| formula | space group | case | method | remark | result |
|---|---|---|---|---|---|
| Y4In2O | P21/m | +2% biaxial strain in the (001) plane | DFT-PBEsol | - | density of states within about 0.4 eV of the Fermi level 0.692 states/eV per atom; energy relative to the unstrained cell 4.682 meV/atom; mean in-plane stress, positive in tension 1.396 GPa |
| V₃O | I4̄2m, #121 | - | r2SCAN+D3(BJ)-ATM | - | density of states within about 0.4 eV of the Fermi level 0.715 states/eV per atom |
| AsO₂ | Pmna, #53 | at a pressure of 6 GPa | rev-vdW-DF2 | - | density of states within about 0.4 eV of the Fermi level 0.033 states/eV per atom |
| Nb₇C₂N₅ | Immm, #71 | ordered Immm structure with 43% unlike-atom pairs | DFT-PBEsol | - | density of states within about 0.4 eV of the Fermi level 0.433 states/eV per atom; energy relative to the Immm order with 48% unlike pairs 0.646 meV/atom |
| Ca2NiO4 | I4/mmm | spins alternating (101) planes | DFT-r2SCAN | - | density of states within about 0.4 eV of the Fermi level 0.692 states/eV per atom; largest spin moment on one atom 0.178 μB; energy relative to the ferromagnetic start -59.86 meV per Ni atom |
| La₂CoPtGa₄Al₈ | I4/mmm, #139 | - | DFT-PBEsol | - | density of states within about 0.4 eV of the Fermi level 0.278 states/eV per atom |
| MoSn3S8 | P3m1 | - | r2SCAN+rVV10 | - | density of states within about 0.4 eV of the Fermi level 0.197 states/eV per atom |
| mu-Nb₆Fe₇ | - | - | DFT-PBEsol | - | density of states within about 0.4 eV of the Fermi level 1.191 states/eV per atom; spin polarisation near the Fermi level -6.95 %; largest spin moment on one atom 1.270 μB |
| Si₅Te₆ | C2/m, #12 | at the lattice parameters of Si₅Se₆ | DFT-HSE06 | - | density of states within about 0.4 eV of the Fermi level 0.264 states/eV per atom |
| V₂Pt₃S₄Se₆ | P3m1, #156 | (0001) biaxial strain, ε = -1.5% | r2SCAN+D3(BJ) | - | density of states within about 0.4 eV of the Fermi level 0.418 states/eV per atom; spin polarisation near the Fermi level 65.68 %; largest spin moment on one atom 1.433 μB; energy relative to the unstrained cell 3.550 meV/atom; mean in-plane stress, positive in tension -2.002 GPa |
| Ca₂AlGaN₂ | P4mm, #99 | - | DFT-HSE06 | doubtful | density of states within about 0.4 eV of the Fermi level 0.096 states/eV per atom |
| HfNbCS | P6̄m2, #187 | - | DFT-PBEsol | - | density of states within about 0.4 eV of the Fermi level 0.342 states/eV per atom |
| TaNb11 | Immm | +0.5% biaxial strain in the (010) plane | DFT-PBEsol | - | density of states within about 0.4 eV of the Fermi level 1.415 states/eV per atom; energy relative to the unstrained cell 0.353 meV/atom; mean in-plane stress, positive in tension 0.877 GPa |
| Hf3ZrIn2C2 | P-6m2 | - | BEEF-vdW | - | density of states within about 0.4 eV of the Fermi level 0.308 states/eV per atom |
| MoNbS₄ | Amm2, #38 | - | DFT (LDA) | - | density of states within about 0.4 eV of the Fermi level 0.382 states/eV per atom |
| Tl-2212 (Ba₂CaCu₂Tl₂O₈) | - | at a pressure of 4 GPa | DFT-PBEsol | - | density of states within about 0.4 eV of the Fermi level 0.154 states/eV per atom |
| NbVPt₁₄ | Imm2, #44 | - | DFT-r2SCAN | - | density of states within about 0.4 eV of the Fermi level 1.137 states/eV per atom; spin polarisation near the Fermi level 15.04 %; largest spin moment on one atom 1.659 μB |
| Fe₇Cr₆ | R3̄m, #166 | (0001) biaxial strain, ε = +1% | DFT-PBEsol | doubtful | density of states within about 0.4 eV of the Fermi level 1.374 states/eV per atom; spin polarisation near the Fermi level 1.18 %; largest spin moment on one atom 0.804 μB; energy relative to the unstrained cell 3.312 meV/atom; mean in-plane stress, positive in tension 5.036 GPa |
| BaCuMnTe₃ | P2₁/m, #11 | - | DFT-r2SCAN | - | density of states within about 0.4 eV of the Fermi level 0.391 states/eV per atom; spin polarisation near the Fermi level 82.73 %; largest spin moment on one atom 3.924 μB |
| SnVPt₂Se₈ | P2/m, #10 | - | DFT-r2SCAN | - | density of states within about 0.4 eV of the Fermi level 0.291 states/eV per atom; spin polarisation near the Fermi level 43.91 %; largest spin moment on one atom 1.622 μB |
| Nb₆Cr₅Ni | Immm, #71 | uniaxial strain ε = -2.4% along [001] | DFT-PBEsol | - | density of states within about 0.4 eV of the Fermi level 0.940 states/eV per atom; energy relative to the unstrained cell 3.850 meV/atom; uniaxial stress, positive in tension -3.827 GPa |
| PtNi3 | I4/mmm | no spin | DFT (LDA) | - | density of states within about 0.4 eV of the Fermi level 2.083 states/eV per atom |
| Zr₄S₂Se₅Te | P3m1, #156 | +1.5% equibiaxial strain in (0001), other strain components zero | r2SCAN+rVV10 | doubtful | density of states within about 0.4 eV of the Fermi level 0.214 states/eV per atom |
| USSe | Pnma, #62 | uniaxial strain ε = +0.5% along [100] | rVV10 | - | density of states within about 0.4 eV of the Fermi level 1.403 states/eV per atom; spin polarisation near the Fermi level 97.00 %; largest spin moment on one atom 1.919 μB |
| Sr4In2Zn6Sn3Ge5 | Fmm2 | - | BEEF-vdW | doubtful | density of states within about 0.4 eV of the Fermi level 0.217 states/eV per atom |
| CrRh₃ | Pm3̄m, #221 | noncollinear tetrahedral spin configuration | DFT-HSE06 | - | density of states within about 0.4 eV of the Fermi level 0.718 states/eV per atom; largest spin moment on one atom 2.947 μB |
| Sc6PBi5 | C2/m | - | DFT-PBEsol | - | density of states within about 0.4 eV of the Fermi level 0.296 states/eV per atom |
| NbO | I-4m2 | - | rSCAN | - | density of states within about 0.4 eV of the Fermi level 0.626 states/eV per atom |
| Ti4PtNiAl6 | Imm2 | +0.5% biaxial strain in the (001) plane | r2SCAN+rVV10 | - | density of states within about 0.4 eV of the Fermi level 0.659 states/eV per atom; energy relative to the unstrained cell 0.588 meV/atom; mean in-plane stress, positive in tension 1.151 GPa |
| SrCaNb₂O₆ | Pmn2₁, #31 | uniaxial strain ε = +1.5% along [010] | BEEF-vdW | - | density of states within about 0.4 eV of the Fermi level 0.317 states/eV per atom |
| Cu₂ZnPbTe₄ | Aem2, #39 | - | DFT-r2SCAN | - | density of states within about 0.4 eV of the Fermi level 0.449 states/eV per atom |
| Fe2Co2Pd4As3P | Fmm2 | +2.4% shear strain between [010] and [001] | DFT-r2SCAN | - | density of states within about 0.4 eV of the Fermi level 0.741 states/eV per atom; energy relative to the unstrained cell 0.642 meV/atom; shear stress 0.667 GPa |